First-principles data

Calculations on a (11-20)-oriented ordered Cd0.25Hg0.75Se0.5Te0.5 surface in #160 (4.5-Å-thick slab) with r2SCAN yield a surface energy of 0.1 J/m².
With r2SCAN, we obtain for a (110)-oriented Hf2ZrTaSi2 surface in #42 (8.9-Å-thick slab) a surface energy of 2.4 J/m².
Calculations on a (100)-oriented V3C surface in #59 (10.4-Å-thick slab) with TM (remark: doubtful: it includes the strain energy of another functional's geometry) yield a surface energy of 3.1 J/m².
With r²SCAN+rVV10, we obtain for a (100)-oriented LaCoGeN surface in #129 (5.7-Å-thick slab) a surface energy of 1.8 J/m².
With MACE-MPA-0 (machine-learned potential), we obtain for a (11-20)-oriented Sc2BiS surface in #166 (7.6-Å-thick slab) a surface energy of 0.8 J/m².
Calculations on a (110)-oriented Cs2TlMnCl6 surface in #225 (14.9-Å-thick slab) with HSE06 (remark: doubtful: it includes the strain energy of another functional's geometry) yield a surface energy of 0.1 J/m².
With HSE06, we obtain for a (0001)-oriented Ca3WN3 surface in #176 (12.5-Å-thick slab) (remark: doubtful: it includes the strain energy of another functional's geometry) a surface energy of 0.5 J/m².
Calculations on the (100) surface of Mg2AgAlSe4 in I-42m (5.9 Å film) with MACE-MPA-0 (machine-learned potential) yield a surface energy of 0.7 J/m².
With optB88-vdW, we obtain for a (11-20)-oriented Zn3S2Te surface in #156 (4.0-Å-thick slab) (remark: doubtful: it includes the strain energy of another functional's geometry) a surface energy of 0.4 J/m².
With r2SCAN, we obtain for a (110)-oriented cubic elpasolite Cs2KInCl6 surface (11.5-Å-thick slab) a surface energy of 0.2 J/m².
With PBEsol, we obtain for the (11-20) surface of VGaO2 in R-3m (4.1 Å film) a surface energy of 1.2 J/m².
With PBEsol, we obtain for a (001)-oriented CaMgGe surface in #62 (4.1-Å-thick slab) a surface energy of 0.8 J/m².